## HfOS (P213, No. 198)
r2SCAN meta-GGA results
shear modulus: 65 GPa
Young's modulus: 170 GPa

## RbLiAl8V2O18 (P-3m1, No. 164)
r2SCAN meta-GGA results
shear modulus: 39 GPa
Young's modulus: 98 GPa

## RbKNaTlF6 (P21, No. 4)
r2SCAN meta-GGA results
shear modulus: 13 GPa
Young's modulus: 34 GPa

## W2Si (P42/mnm, No. 136)
r2SCAN meta-GGA results
shear modulus: 137 GPa
Young's modulus: 354 GPa

## Ta6Al7 (R-3m, No. 166)
r2SCAN meta-GGA results
shear modulus: 103 GPa
Young's modulus: 257 GPa

## La3Ga4ClF (R3m, No. 160)
r2SCAN+rVV10 results
shear modulus: 37 GPa
Young's modulus: 93 GPa

## W7Re2B4C7 (Pmm2, No. 25)
r2SCAN meta-GGA results
shear modulus: 306 GPa
Young's modulus: 727 GPa

## Ti2BC (C2/m, No. 12)
r2SCAN meta-GGA results
shear modulus: 166 GPa
Young's modulus: 393 GPa

## Ta8W6Mo2PtC8N7 (P-6m2, No. 187)
DFT (PBEsol) results
shear modulus: 241 GPa
Young's modulus: 592 GPa

## orthorhombic YNiO3 perovskite
r2SCAN meta-GGA results
shear modulus: 89 GPa
Young's modulus: 233 GPa

## Co2ScO2(BO3) (Pbam)
r2SCAN meta-GGA results
shear modulus: 67 GPa
Young's modulus: 178 GPa

## LaRu3Rh3As4 (P-6m2, No. 187)
DFT-LDA results
shear modulus: 86 GPa
Young's modulus: 228 GPa